First-principles data

Task: estimate the DFT-r2SCAN result for MgCdMn2Te4 in R3m (remark: not the ground state).
Answer: formation energy per atom -0.7 eV per atom

Q: What does DFT-PBEsol give for Cu2ZnGeSe3Te in Cm?
A: The formation energy per atom is -0.3 eV per atom.

Q: What does PET-OMat-S (machine-learned potential) give for NiAu5 in C2/m?
A: The formation energy per atom is 0.0 eV per atom.

Q: What does DFT-r2SCAN give for HfZrSi2C4 in P3m1?
A: The formation energy per atom is -0.2 eV per atom.

Task: estimate the DFT-PBEsol result for Mg3Zn4Se7 in R3m.
Answer: formation energy per atom -0.9 eV per atom

Q: What does AM05 give for Fe2Sn in P6_3/mmc (remark: doubtful: it includes the strain energy of another functional's geometry)?
A: The formation energy per atom is 0.1 eV per atom.

Task: estimate the DFT-PBEsol result for HfSb in P6_3/mmc.
Answer: formation energy per atom -0.5 eV per atom

Q: What does rVV10 give for C4H12AuN2O6 in C2/c?
A: The formation energy per atom is -0.6 eV per atom.

Task: estimate the mBEEF result for Hg2Cd3Se4Te in Imm2 (remark: doubtful: it includes the strain energy of another functional's geometry).
Answer: formation energy per atom -0.5 eV per atom

Task: estimate the DFT-PBEsol result for Zn3STe2 in C222.
Answer: formation energy per atom -0.4 eV per atom

Task: estimate the r2SCAN+rVV10 result for Mo2VTe6 in C2/m.
Answer: formation energy per atom -0.3 eV per atom

Task: estimate the DFT-HSE06 result for HgIn4Sb4S in R3m (remark: doubtful: it includes the strain energy of another functional's geometry).
Answer: formation energy per atom -0.2 eV per atom

Task: estimate the DFT-r2SCAN result for CaNi2AlSi in I-4m2.
Answer: formation energy per atom -0.5 eV per atom

Task: estimate the DFT-PBEsol result for Sr4Sb2Se in I4/mmm.
Answer: formation energy per atom -1.1 eV per atom

Q: What does DFT-PBEsol give for PdNi2Si6 in I4/mmm?
A: The formation energy per atom is -0.4 eV per atom.

Task: estimate the DFT-PBEsol result for Ge4SSeTe2 in R3m (ordered R3m structure with 30% unlike-atom pairs).
Answer: formation energy per atom -0.2 eV per atom

Q: What does MACE-MPA-0 (machine-learned potential) give for Rb3SbTe4 in I-43m?
A: The formation energy per atom is -0.7 eV per atom.

Q: What does rev-vdW-DF2 give for Nb3WSeTe7 in R3m?
A: The formation energy per atom is -0.4 eV per atom.

Task: estimate the vdW-DF2 result for Nb2MoAl7Co in Cm.
Answer: formation energy per atom -0.3 eV per atom

Task: estimate the HSE06+D3(BJ) result for C5H4Br2OS2 in C2/c.
Answer: formation energy per atom -0.2 eV per atom

Q: What does r2SCAN+rVV10 give for Al4N2PSb in Cm?
A: The formation energy per atom is -0.2 eV per atom.

Q: What does DFT (LDA) give for AgAuB2S4 in I-4 (remark: doubtful: it includes the strain energy of another functional's geometry)?
A: The formation energy per atom is -0.3 eV per atom.

Q: What does DFT-HSE06 give for KNaSrCaBr6 in R3?
A: The formation energy per atom is -2.1 eV per atom.

Task: estimate the PET-OMat-S (machine-learned potential) result for Cr7Ge in Pm-3.
Answer: formation energy per atom 0.0 eV per atom